Calculated properties

When an O atom (bonded to C, and to Cu of the surface; one of 2 alike) of intact adsorbed W(CO)6 on bare (111)-oriented copper surface (adsorption density 1.14 nm⁻²) is calculated with PBEsol ΔSCF on r²SCAN+rVV10 geometries (remark: its lab check passed, but had no case like this; at best metastable, as a reacted form is lower), the EB(O 1s) (EF = 0, calibrated to one experimental line) is 531.82 eV.